Compound  System  Functional  Remark  Back-reaction barrier, E_b,rev [eV]
unsaturated bond on a Si atom bonded to three C atoms, close to the interface of Al₂O₃ on 4H-SiC(0001)  0.9 Å into the 4H-SiC from interface 1, the Si face, (0001), of 4H-SiC against Al2O3, total charge 0, reaction: Si• + H2 → Si-H + H  RPBE  one path at one site in one model; the end was held apart, and is no minimum; a doubtful saddle; no saddle lies above both ends; the H2 is bound to the site; the same calculation in HSE06 missed its lab check  0.00